DFT results

Q: What does r²SCAN+rVV10 give for Co4 adsorbed on CH₃-terminated α-cristobalite SiO₂(101) (4.9 Si-CH₃/nm²) (remark: this method missed its lab check; reactions weren't searched for, so a lower one may exist)?
A: The energy of a form that breaks surface bonds, relative to the lowest intact form is -0.51 eV.

Task: estimate the a collision-limit estimate on PBE0-D3(BJ) result for the gas-phase reaction GaMe2(OtBu) → GaMe2 + OtBu (remark: not checked against measurements).
Answer: log10 of an upper bound on the high-pressure rate constant in s⁻¹ (200 °C) -22.9, log10 of an upper bound on the high-pressure rate constant in s⁻¹ (300 °C) -15.5 and log10 of an upper bound on the high-pressure rate constant in s⁻¹ (400 °C) -10.3